Computed values

TiBi in Pm-3m was studied in DFT (LDA), where its volume equals 20.3 Å³/atom.